First-principles data

rev-vdW-DF2 run on the reaction ZrCp2Cl2* + AlI2* → ZrCp2Cl* + AlClI2* on Al-terminated D023-ZrAl3(110) finished: transition-state Zr–Cl bond length for the bond being broken = 3.14 Å, length of the forming Cl-Al bond in the transition state = 2.62 Å, abs(ν_imag) at the TS, rigid slab = 74 1/cm, net atomic Bader charges summed over the adsorbate in the transition state = -1.26 e, ZPE correction to Ea,fwd = 0.00 eV